| Compound | Symmetry | Case | Method | Remark | Vertical emission energy if radiative (electron capture at charge +3) [eV] | Vertical photoionization energy (electron release from charge +2) [eV] |
|---|---|---|---|---|---|---|
| monoclinic HfO2 | P21/c | interstitial Ta, net spin 0 μB at charge +3 and 1 μB at charge +2 | HISS | the spin is unsure; a lower electronic state was found; such values missed their lab check | 1.54 | 3.56 |